DFT results

Formula  System  Theory  E_vac − E_VBM [eV]
germanium monosulfide  atomically thin sheet, +1% in-plane biaxial strain  DFT-r2SCAN  5.39